First-principles data

When lanthanum vanadite (LaVO3) in Imma is calculated with r2SCAN+U, the avg. Bader vol. (La) is 17.5 Å3, the avg. Bader vol. (V) is 7.5 Å3 and the avg. Bader vol. (O) is 11.8 Å3.

When Sr2PbNiO5 in Cmc21 is calculated with r2SCAN+U, the avg. Bader vol. (Sr) is 16.3 Å3, the avg. Bader vol. (Pb) is 14.3 Å3, the avg. Bader vol. (Ni) is 10.6 Å3 and the avg. Bader vol. (O) is 14.3 Å3.

We ran DFT (r2SCAN) on SrZnS2 in Pnma and found that its avg. Bader vol. (Sr) is 19.3 Å3, its avg. Bader vol. (Zn) is 13.8 Å3 and its avg. Bader vol. (S) is 30.9 Å3.

We ran r2SCAN+rVV10 on C11H15Cl2NO2 in P21 and found that its avg. Bader vol. (C) is 9.4 Å3, its avg. Bader vol. (H) is 5.5 Å3, its avg. Bader vol. (O) is 18.5 Å3, its avg. Bader vol. (N) is 12.2 Å3 and its avg. Bader vol. (Cl) is 32.0 Å3.

When BaZn2AlSi in Imm2 is calculated with DFT (r2SCAN), the avg. Bader vol. (Ba) is 25.2 Å3, the avg. Bader vol. (Zn) is 19.5 Å3, the avg. Bader vol. (Al) is 14.2 Å3 and the avg. Bader vol. (Si) is 27.9 Å3.

We ran r2SCAN+rVV10 on Ag2WS4 in I-42m and found that its avg. Bader vol. (Ag) is 21.2 Å3, its avg. Bader vol. (W) is 14.2 Å3 and its avg. Bader vol. (S) is 27.6 Å3.

When Na2NiCoF6 in P21/c is calculated with r2SCAN+U, the avg. Bader vol. (Na) is 8.0 Å3, the avg. Bader vol. (Ni) is 8.7 Å3, the avg. Bader vol. (Co) is 9.1 Å3 and the avg. Bader vol. (F) is 13.5 Å3.

We ran DFT (r2SCAN) on Na2ZnSi3O8 in P21 and found that its avg. Bader vol. (Na) is 9.1 Å3, its avg. Bader vol. (Zn) is 11.1 Å3, its avg. Bader vol. (Si) is 2.8 Å3 and its avg. Bader vol. (O) is 17.4 Å3.